Simulation summary

Task: estimate the r2SCAN+rVV10 result for the etch step (*Ge)2(*GeBr)GeBr + F2(g) → (*Ge)2GeBrF + *GeBrF (F2 breaking the Ge-Ge dimer bond) on dimerized Ge(100)-(2×1) with one terminal Ge-Br bond per dimer atom (1.28 nm² surface cell).
Answer: length of the shorter of the two Ge-F bonds formed, in the product 1.75 Å and longer new Ge-F bond, product-state length 1.83 Å